PBE+D3(BJ) run on ordered W0.5Mo0.5Se2 (space group C2/m) (remark: doubtful) finished: electron effective mass m* = 0.50 m_e
DFT (LDA) run on S1 Se1 Zr1 (space group C2/m), atomically thin sheet, 2-layer-thick film finished: electron effective mass m* = 0.55 m_e
DFT (LDA) run on CsTl3Sn2Cl12 (space group P-4m2) finished: electron effective mass m* = 0.47 m_e
rev-vdW-DF2 run on B1 N1 (space group Fmm2) finished: electron effective mass m* = 0.47 m_e